First-principles data

According to r2SCAN+rVV10, hexagonal Ti$_{3}$Se$_{4}$(10$\bar{1}$0) on top of cubic magnesium silicide (110) has a minimum atom–atom distance between film and substrate of 2.64 Å and an interface dipole potential of -0.0163 eV.

According to r2SCAN+rVV10, cubic BaMoO$_{3}$(110) on top of cubic zinc selenide (110) has a minimum atom–atom distance between film and substrate of 2.01 Å and an interface dipole potential of -0.879 eV.

According to r2SCAN+rVV10, orthorhombic YGe(010) on top of rhombohedral cadmium chloride (0001) has a minimum atom–atom distance between film and substrate of 2.66 Å and an interface dipole potential of -1.63 eV.

At the r2SCAN+rVV10 level, cubic LuRh$_{2}$(100) on top of cubic calcium oxide (100) shows a minimum atom–atom distance between film and substrate of 2.14 Å and an interface dipole potential of 1.90 eV.

According to r2SCAN+rVV10, cubic LaMg$_{3}$(100) on top of cubic strontium oxide (100) has a minimum atom–atom distance between film and substrate of 2.12 Å and an interface dipole potential of 2.64 eV.

According to r2SCAN+rVV10, trigonal silicon ditelluride (10$\bar{1}$0) on top of cubic gallium phosphide (111)B has a minimum atom–atom distance between film and substrate of 2.29 Å and an interface dipole potential of -0.619 eV.

According to r2SCAN+rVV10, cubic tantalum nitride (100) on top of rhombohedral RbDyS$_{2}$(10$\bar{1}$4) has a minimum atom–atom distance between film and substrate of 2.31 Å and an interface dipole potential of 0.630 eV.

According to r2SCAN+rVV10, Pnma NaMgF3(010) on R-3c LaAlO3(01-12), fit 3 has a minimum atom–atom distance between film and substrate of 1.92 Å.

According to r2SCAN+rVV10, hexagonal Pt$_{2}$Ge(10$\bar{1}$0) on top of cubic beryllium sulfide (110), coincidence cell 2 has a minimum atom–atom distance between film and substrate of 2.29 Å and an interface dipole potential of -0.193 eV.

At the r2SCAN+rVV10 level, hexagonal technetium(0001) on top of tetragonal zinc fluoride (101) shows a minimum atom–atom distance between film and substrate of 2.19 Å and an interface dipole potential of -0.756 eV.

At the r2SCAN+rVV10 level, P-3m1 NiTe2(0001) on Fm-3m HgF2(111) shows a minimum atom–atom distance between film and substrate of 2.97 Å and an interface dipole potential of -1.58 eV.

According to r2SCAN+rVV10, Fm-3m Al(111) on Fm-3m Rb2S(111) has a minimum atom–atom distance between film and substrate of 2.45 Å and an interface dipole potential of 3.70 eV.